Simulation summary

HSE06 run on rutile GeO2 [P42/mnm], vacancy of Ge next to interstitial H, charge -2, spin 1/2, about Cs symmetry, nucleus: Ge with 6 O at 1.76 to 1.97 Å, 1.91 Å from the atom with the most spin (remark: the isotropic part lacks core polarization) finished: isotropic ⁷³Ge hyperfine coupling a = 10.3 MHz, axial ⁷³Ge hyperfine coupling b (A∥ = a + 2b) = 0.34 MHz
r2SCAN on HSE06 geometries run on zinc-blende SiGe [F-43m], Cu on Si's site, an ordered alloy, charge 0, spin 1/2, about Cs symmetry, nucleus: Ge with 4 Si at 2.40 to 2.41 Å, 3.95 Å from the atom with the most spin (remark: not the lowest state that a search found; not HSE06's ground state; probably depends on the cell's size; a mean over unlike nuclei or directions; sensitive to the k-mesh; rough, as it's sensitive to the k-mesh; the isotropic part lacks core polarization) finished: isotropic ⁷³Ge hyperfine coupling a = -6.84 MHz, axial ⁷³Ge hyperfine coupling b (A∥ = a + 2b) = -1.95 MHz
DD-PBE0 on HSE06 geometries run on diamond-cubic Ge [Fd-3m], vacancy of Ge, at the measured lattice, charge -1, spin 1/2, about Cs symmetry, nucleus: Ge with 4 Ge at 2.46 to 2.53 Å, 5.75 Å from the atom with the most spin (remark: probably depends on the cell's size; sensitive to the k-mesh; the isotropic part lacks core polarization) finished: isotropic ⁷³Ge hyperfine coupling a = -11.9 MHz, axial ⁷³Ge hyperfine coupling b (A∥ = a + 2b) = -1.59 MHz